Computed values

## K-form P4N4Cl8
r2SCAN+rVV10 results
average Bader volume of P: 4.5 Å^3
average Bader volume of N: 18.4 Å^3
average Bader volume of Cl: 30.3 Å^3

## Pt4Sr2GeAs3 in P-4m2
r²SCAN results
average Bader volume of Sr: 17.7 Å^3
average Bader volume of Pt: 22.9 Å^3
average Bader volume of Ge: 16.5 Å^3
average Bader volume of As: 18.5 Å^3

## NiTi2N in Cmcm
r²SCAN results
average Bader volume of Ti: 9.6 Å^3
average Bader volume of Ni: 16.1 Å^3
average Bader volume of N: 11.1 Å^3

## La2Mn3Si5 in P-1
r²SCAN results
average Bader volume of La: 20.8 Å^3
average Bader volume of Mn: 13.7 Å^3
average Bader volume of Si: 19.2 Å^3

## Pd4NiW in C2/c
r²SCAN results
average Bader volume of W: 14.0 Å^3
average Bader volume of Ni: 11.3 Å^3
average Bader volume of Pd: 15.0 Å^3

## Zn2CuNi in Pmmn
r²SCAN results
average Bader volume of Ni: 12.5 Å^3
average Bader volume of Cu: 12.0 Å^3
average Bader volume of Zn: 11.7 Å^3

## CdTlRbBr6 in P312
r2SCAN+rVV10 results
average Bader volume of Rb: 29.7 Å^3
average Bader volume of Tl: 19.6 Å^3
average Bader volume of Cd: 17.0 Å^3
average Bader volume of Br: 40.6 Å^3

## AlPt2Ca in Pmmn
r²SCAN results
average Bader volume of Ca: 13.9 Å^3
average Bader volume of Pt: 29.6 Å^3
average Bader volume of Al: 7.5 Å^3

## Mg2Pd5Bi in I4/mmm
r²SCAN results
average Bader volume of Mg: 5.4 Å^3
average Bader volume of Pd: 20.2 Å^3
average Bader volume of Bi: 19.6 Å^3

## TiEu2O5 in Pnma
r²SCAN results
average Bader volume of Eu: 15.2 Å^3
average Bader volume of Ti: 7.7 Å^3
average Bader volume of O: 14.9 Å^3

## Au5Zn5Al2 in R-3m
r²SCAN results
average Bader volume of Au: 23.6 Å^3
average Bader volume of Zn: 13.0 Å^3
average Bader volume of Al: 7.2 Å^3

## NaV2O5 in Pmn21
r2SCAN+U results
average Bader volume of Na: 8.4 Å^3
average Bader volume of V: 7.3 Å^3
average Bader volume of O: 14.9 Å^3

## Zr3PdZn8 in R3m
r²SCAN results
average Bader volume of Zr: 16.0 Å^3
average Bader volume of Pd: 20.5 Å^3
average Bader volume of Zn: 15.1 Å^3

## Ba3ZrTi2O9 in P-3m1
r²SCAN results
average Bader volume of Ba: 20.9 Å^3
average Bader volume of Zr: 9.8 Å^3
average Bader volume of Ti: 7.0 Å^3
average Bader volume of O: 12.7 Å^3

## AgPdLa in Pmma
r²SCAN results
average Bader volume of La: 22.6 Å^3
average Bader volume of Pd: 23.3 Å^3
average Bader volume of Ag: 25.3 Å^3

## ScMnRbS3 in Cmcm
r²SCAN results
average Bader volume of Rb: 27.8 Å^3
average Bader volume of Mn: 12.5 Å^3
average Bader volume of Sc: 10.3 Å^3
average Bader volume of S: 31.5 Å^3

## AmPtBa2O6 in C2/m
r²SCAN results
average Bader volume of Ba: 22.5 Å^3
average Bader volume of Pt: 12.2 Å^3
average Bader volume of Am: 14.8 Å^3
average Bader volume of O: 12.7 Å^3

## CoLiNa4F8 in Cmmm
r2SCAN+U results
average Bader volume of Na: 8.2 Å^3
average Bader volume of Li: 3.1 Å^3
average Bader volume of Co: 7.2 Å^3
average Bader volume of F: 16.4 Å^3

## GaTi2ScN in P4/mmm
r²SCAN results
average Bader volume of Sc: 10.6 Å^3
average Bader volume of Ti: 11.9 Å^3
average Bader volume of Ga: 26.7 Å^3
average Bader volume of N: 12.3 Å^3

## Sc6CS2 in P21/c
r²SCAN results
average Bader volume of Sc: 15.5 Å^3
average Bader volume of C: 18.3 Å^3
average Bader volume of S: 25.8 Å^3

## C14H8Br2 in P21
r2SCAN+rVV10 results
average Bader volume of C: 10.6 Å^3
average Bader volume of H: 6.5 Å^3
average Bader volume of Br: 34.1 Å^3

## Li2MgSi in P-43m
r²SCAN results
average Bader volume of Li: 3.8 Å^3
average Bader volume of Mg: 7.1 Å^3
average Bader volume of Si: 49.3 Å^3

## Ni4Sr3Sb4 in I-43m
r²SCAN results
average Bader volume of Sr: 19.7 Å^3
average Bader volume of Ni: 15.5 Å^3
average Bader volume of Sb: 32.2 Å^3

## AlZnLa in Ima2
r²SCAN results
average Bader volume of La: 24.5 Å^3
average Bader volume of Zn: 22.2 Å^3
average Bader volume of Al: 22.5 Å^3